First-principles data

When LiBaZnInF6 (space group F-43m) is calculated with r²SCAN, the magnetic moment per atom is 0.0 μB per atom.